DFT results

* the gas-phase dissociation CoI⁺ → Co + I⁺: ωB97M-V//ωB97X-D3(BJ) (remark: not checked against measurements; includes a large, rough spin-orbit shift) dissociation energy (T = 0 K) 4.87 eV
* gas-phase dissociation InMe(OiPr)⁻ → In(OiPr)⁻ + CH3: ωB97M-V//ωB97X-D3(BJ) (remark: not checked against measurements) dissociation energy (T = 0 K) 2.28 eV
* the gas-phase dissociation SnEt3⁻ → SnEt2⁻ + C2H5: ωB97M-V//ωB97X-D3(BJ) (remark: not checked against measurements) dissociation energy (T = 0 K) 2.34 eV
* decomposition of gaseous CHFBrI⁻ (loosely associated fragments) into neutral CFBrI and the H⁻ anion: ωB97M-V//ωB97X-D3(BJ) (remark: not checked against measurements) dissociation energy (T = 0 K) 4.61 eV
* BiF₃⁻ formation by gas-phase elimination of atomic F from BiF₄⁻: ωB97M-V//ωB97X-D3(BJ) (remark: not checked against measurements) dissociation energy (T = 0 K) 4.75 eV
* gas-phase dissociation SiH2(NHMe2)⁻ (in loosely held pieces) → SiH2⁻ + HNMe2: ωB97M-V//ωB97X-D3(BJ) (remark: not checked against measurements; the ion is at best metastable; a dipole-bound anion wouldn't show in this basis) dissociation energy (T = 0 K) 0.32 eV
* the gas-phase dissociation Mg(NHMe)2⁺ → Mg(NHMe) + NHMe⁺ (rearranged): ωB97M-V//ωB97X-D3(BJ) (remark: not checked against measurements) dissociation energy (T = 0 K) 1.48 eV
* the gas-phase dissociation TeCl(NEtMe)⁺ → TeCl⁺ + NEtMe: ωB97M-V//ωB97X-D3(BJ) (remark: not checked against measurements; the ion is at best metastable) dissociation energy (T = 0 K) 3.03 eV
* the gas-phase dissociation SnMe(NMe2)2⁻ → Sn(NMe2)2⁻ + CH3: ωB97M-V//ωB97X-D3(BJ) (remark: not checked against measurements) dissociation energy (T = 0 K) 2.50 eV
* gas-phase dissociation HfF4(NH3)⁺ (in loosely held pieces) → HfF4⁺ + NH3: ωB97M-V//ωB97X-D3(BJ) (remark: not checked against measurements) dissociation energy (T = 0 K) 4.52 eV
* gas-phase dissociation HfCp⁺ → Hf⁺ + Cp: ωB97M-V//ωB97X-D3(BJ) (remark: not checked against measurements; a ground state's spin is unsure; spin-contaminated; an atom's spin-orbit lowering may be too small) dissociation energy (T = 0 K) 4.68 eV
* the gas-phase dissociation NCl2⁻ (in loosely held pieces) → NCl⁻ + Cl: ωB97M-V//ωB97X-D3(BJ) (remark: not checked against measurements) dissociation energy (T = 0 K) 3.38 eV
* gas-phase dissociation Ta(SiCl3)Cl4⁻ (rearranged) → Ta(SiCl3)Cl3 + Cl⁻: ωB97M-V//ωB97X-D3(BJ) (remark: not checked against measurements) dissociation energy (T = 0 K) 3.17 eV
* gas-phase dissociation SH(NMe2)⁻ (in loosely held pieces) → S(NMe2) + H⁻: ωB97M-V//ωB97X-D3(BJ) (remark: not checked against measurements) dissociation energy (T = 0 K) 2.28 eV
* gas-phase elimination of atomic fluorine from (CF₃)₂CHOH⁺ yielding CF₃CH(CF₂)OH⁺, parent molecule: hexafluoroisopropanol: ωB97M-V//ωB97X-D3(BJ) (remark: not checked against measurements) dissociation energy (T = 0 K) 2.26 eV
* gas-phase dissociation Mo(EtCp)2H⁺ → Mo(EtCp)2 + H⁺: ωB97M-V//ωB97X-D3(BJ) (remark: not checked against measurements; a ground state's spin is unsure) dissociation energy (T = 0 K) 10.28 eV
* gas-phase dissociation Mo(CO)4(SMe2)⁻ → Mo(CO)3(SMe2)⁻ + CO: ωB97M-V//ωB97X-D3(BJ) (remark: not checked against measurements) dissociation energy (T = 0 K) 1.80 eV
* ZrI⁻ formation by gas-phase elimination of atomic I from ZrI₂⁻: ωB97M-V//ωB97X-D3(BJ) (remark: not checked against measurements; a ground state's spin is unsure) dissociation energy (T = 0 K) 4.29 eV
* MoO₂Cl₂(AsH₃)⁺ → AsH₃⁺ + MoO₂Cl₂ (gas phase): ωB97M-V//ωB97X-D3(BJ) (remark: not checked against measurements) dissociation energy (T = 0 K) 0.69 eV
* the gas-phase dissociation AlCl2(OSiMe3)⁻ → AlCl2 + OSiMe3⁻: ωB97M-V//ωB97X-D3(BJ) (remark: not checked against measurements) dissociation energy (T = 0 K) 3.77 eV
* the gas-phase dissociation Hf(NMe2)3(OMe)⁺ → Hf(NMe2)3⁺ + OCH3: ωB97M-V//ωB97X-D3(BJ) (remark: not checked against measurements) dissociation energy (T = 0 K) 3.51 eV
* gas-phase dissociation GaH(NMe2)⁺ → Ga(NMe2)⁺ + H: ωB97M-V//ωB97X-D3(BJ) (remark: not checked against measurements) dissociation energy (T = 0 K) 2.10 eV
* gas-phase dissociation C2H3F⁺ → CH2=CF⁺ + H, parent molecule: fluoroethylene: ωB97M-V//ωB97X-D3(BJ) (remark: not checked against measurements) dissociation energy (T = 0 K) 3.35 eV
* OH elimination from gaseous SeO₂(OH)⁺ yielding SeO₂⁺: ωB97M-V//ωB97X-D3(BJ) (remark: not checked against measurements) dissociation energy (T = 0 K) 2.18 eV
* unimolecular decomposition of the isolated, weakly bound CH₂Br₂⁻ complex to CHBr₂⁻ and atomic H: ωB97M-V//ωB97X-D3(BJ) (remark: not checked against measurements) dissociation energy (T = 0 K) 3.30 eV
* the gas-phase dissociation ScH3⁺ (rearranged) → ScH2⁺ + H: ωB97M-V//ωB97X-D3(BJ) (remark: not checked against measurements; a ground state's spin is unsure) dissociation energy (T = 0 K) 2.43 eV
* the gas-phase dissociation CaH2⁺ (rearranged) → CaH⁺ + H: ωB97M-V//ωB97X-D3(BJ) (remark: not checked against measurements) dissociation energy (T = 0 K) 2.11 eV
* gas-phase reaction RhF₃⁻ → RhF₂ + F⁻: ωB97M-V//ωB97X-D3(BJ) (remark: not checked against measurements; a ground state's spin is unsure) dissociation energy (T = 0 K) 2.78 eV
* gas-phase dissociation Mo(NtBu)(NH2)2⁺ → Mo(NtBu)(NH2)⁺ + NH2: ωB97M-V//ωB97X-D3(BJ) (remark: not checked against measurements) dissociation energy (T = 0 K) 3.92 eV
* gas-phase dissociation V(iPr)Cl3⁺ (rearranged) → V(iPr)Cl2 + Cl⁺: ωB97M-V//ωB97X-D3(BJ) (remark: not checked against measurements) dissociation energy (T = 0 K) 8.11 eV
* the gas-phase dissociation Ru(EtCp)(CO)2⁺ (rearranged) → Ru(EtCp)(CO)⁺ + CO: ωB97M-V//ωB97X-D3(BJ) (remark: not checked against measurements; far from the other functionals) dissociation energy (T = 0 K) 1.79 eV
* gas-phase dissociation SbMe2(NHMe)⁺ → SbMe(NHMe)⁺ + CH3: ωB97M-V//ωB97X-D3(BJ) (remark: not checked against measurements) dissociation energy (T = 0 K) 1.45 eV